DFT results

GAM gives NiCu9 [Cm] (-3% uniaxial strain along [001]) a density of states N(E) averaged over approximately EF ± 0.2 eV of 0.356 states/eV per atom.
PET-OMat-S (machine-learned potential) predicts that ordered CdS0.2Se0.2Te0.6 [R3m, rhombohedral] (+1.5% (0001) biaxial strain) has an energy difference ΔE with respect to the unstrained lattice of 3.111 meV/atom and a mean in-plane normal stress in the tension-positive convention of 1.003 GPa.
AM05 gives Co2SiGe [P21] (remark: doubtful: it includes the strain energy of another functional's geometry) an E_form of -0.54 eV per atom.
r2SCAN predicts that HfPdSb [P-62m, hexagonal] has a density of states N(E) averaged over approximately EF ± 0.2 eV of 0.737 states/eV per atom.
BEEF-vdW gives Co4Pd4PtCu4 [I4/m, tetragonal] a magnetic moment per atom of 0.65 Bohr magnetons per atom.
r2SCAN predicts that CsAgPtF6 [P312, trigonal] has an E_form of -1.89 eV per atom.
r2SCAN predicts that ordered K0.25Rb0.75LiTe [I4mm, tetragonal] (ε_biax = -1.5% in the (001) plane, all other strains zero) (remark: doubtful) has a directional harmonic mean hole mass ⟨1/mh*⟩⁻¹ of 0.816 m0.
r2SCAN predicts that Fe3Pd [Pmmn, orthorhombic] has a magnetic moment per atom of 2.32 Bohr magnetons per atom.
LDA predicts that Co2NiPd [P4/nmm, tetragonal] has an incompressibility of 248 GPa.
LDA gives TiFe2Cd [P4/mmm, tetragonal] (remark: doubtful) a density of states N(E) averaged over approximately EF ± 0.2 eV of 1.138 states/eV per atom, an average electron speed at the Fermi level of 1.735 10⁵ m/s, a spin polarization P close to the Fermi level of -53.57 % and a max. atomic spin moment ms of 1.700 μ_B.
r2SCAN+rVV10 gives Si2H2Cl4 [P21/c, monoclinic] (+1.5% strain along the [001] axis, no transverse cell relaxation) (remark: doubtful) a CBM effective mass of 1.83 m0.
PBEsol gives Nb3VO8 [Pmmm, orthorhombic] (-1.6% axial strain in the [100] direction) a density of states N(E) averaged over approximately EF ± 0.4 eV of 0.478 states/eV per atom, a spin polarization P close to the Fermi level of 38.60 % and a max. atomic spin moment ms of 1.559 μ_B.